crystal  symmetry  theory  computed band gap [eV]
Mo3 S8 V1  #44  r²SCAN  0.00